Calculated properties

CrN (Fm-3m, no. 225) (on the lattice of NbN) was studied in revPBE, where its average vF equals 2.357 10⁵ m/s, its spin polarization near the Fermi level equals 80.04 % and its maximum local spin moment equals 2.749 μB. In experiments on unstrained CrN (orthorhombic, Pnma), the ordered moment is 2.4 μB (for Cr).